Q: What does rVV10 give for HgSbP in Cm (+1.6% uniaxial strain along [010]) (remark: without LO-TO splitting)?
A: The highest optical phonon frequency at Γ is 321 cm⁻¹.

Q: What does GGA-PBEsol give for AgIn$_2$PSe$_2$ in I$\bar{4}$m2 (-0.5% biaxial strain in the (001) plane) (remark: without LO-TO splitting)?
A: The highest optical phonon frequency at Γ is 309 cm⁻¹.

Task: estimate the r²SCAN result for AuCuIn$_2$O$_4$ in P$\bar{6}$m2 (remark: without LO-TO splitting).
Answer: highest optical phonon frequency at Γ 705 cm⁻¹

Task: estimate the r2SCAN+D3(BJ) result for TiAuCl$_6$ in P$\bar{1}$ (on the lattice of ZrAuCl6) (remark: without LO-TO splitting).
Answer: highest optical phonon frequency at Γ 391 cm⁻¹